First-principles data

Calculations on the Co-Ni-Cu-Hg compound Co3NiCu3Hg (space group P-6m2) (using the Co3NiCu3Zn cell parameters) with LAK yield a N(E) within ~0.2 eV of EF of 0.624 states/eV per atom, a degree of spin polarisation around EF of -49.71 % and a largest on-site spin moment of 1.875 Bohr magnetons. Calculations on SbGaPAs (space group Pmm2) with DFT (PBE) yield a N(E) within ~0.2 eV of EF of 0.395 states/eV per atom and an average vF of 5.198 10⁵ m/s. Calculations on the Lu-Zr-Nb-Al compound LuZrNbAl (space group Pmm2) with LAK yield a N(E) within ~0.2 eV of EF of 1.199 states/eV per atom and an average vF of 2.722 10⁵ m/s. With DFT (PBEsol), we obtain for LiLu2Pt (space group Fm-3m) (+1.6% uniaxial strain along [001], other dimensions held) a N(E) within ~0.2 eV of EF of 0.713 states/eV per atom, an average vF of 3.166 10⁵ m/s, a strain energy per atom of 1.881 meV per atom and a uniaxial stress (tension positive) of 2.137 GPa. With DFT (PBEsol), we obtain for Zr3CN2 (space group P-3m1) (+2% equibiaxial strain in (0001), other strain components zero) a N(E) within ~0.2 eV of EF of 0.307 states/eV per atom, a strain energy per atom of 17.43 meV per atom and an average in-plane stress (σxx + σyy)/2 (tensile > 0) of 11.30 GPa. With DFT (PBE), we obtain for PdPt3Si4 (palladium platinum silicide) (space group Amm2) (+2% [010] uniaxial strain, lateral dimensions fixed) (remark: doubtful) a N(E) within ~0.2 eV of EF of 0.148 states/eV per atom. Calculations on C15 CaPd2 (space group Fd-3m) (at 1.5 GPa) with AM05 yield a N(E) within ~0.2 eV of EF of 0.553 states/eV per atom. Calculations on Co (space group Fd-3m) with DFT (PBEsol) yield a N(E) within ~0.2 eV of EF of 1.206 states/eV per atom, a degree of spin polarisation around EF of -71.80 % and a largest on-site spin moment of 1.811 Bohr magnetons. Measurements on Co (phase not stated) find an ordered moment of 1.71 μB (for Co, net of 3d and 4s parts, neutron diffraction). With DFT (PBEsol), we obtain for HfTaN2 (hafnium tantalum nitride) (space group P-6m2) (uniaxially strained by +1.5% along [0001]) a N(E) within ~0.2 eV of EF of 0.301 states/eV per atom, an average vF of 5.053 10⁵ m/s, a strain energy per atom of 3.825 meV per atom and a uniaxial stress (tension positive) of 7.887 GPa. With DFT-LDA, we obtain for the Co-Ni-Zn-Sn compound CoNiZnSn (space group P4mm) a N(E) within ~0.2 eV of EF of 0.667 states/eV per atom, a degree of spin polarisation around EF of -0.42 % and a largest on-site spin moment of 0.529 Bohr magnetons. With optB86b-vdW, we obtain for W3Mn3B4 (tungsten manganese boride) (space group Amm2) (uniaxially strained by +2% along [001]) a N(E) within ~0.2 eV of EF of 0.569 states/eV per atom, a degree of spin polarisation around EF of 16.62 % and a largest on-site spin moment of 1.941 Bohr magnetons. With DFT (PBE), we obtain for In2NSb (space group Cm) (-3.6% uniaxial strain along [100]) (remark: doubtful: the average over energy may be far from the value at the Fermi level itself, and can even change the other way) a N(E) within ~0.2 eV of EF of 0.167 states/eV per atom.